Within DFT-PBEsol, TiNiCuAl (space group P-6m2) is found to have a ρ(300 K) of 62.3 μΩ-cm.